DFT results

compound	system	method	remark	segregation energy from the same sort of site in bulk RuAl (negative if bound) (most stable site) [eV]
Ag-substituted Σ5 (310)[001] STGB (Ru site) of CsCl-type RuAl	number of solute atoms per unit GB area = 1.18 nm⁻²	RPBE	not checked against measurements; the solute's site lies off the boundary plane	-0.12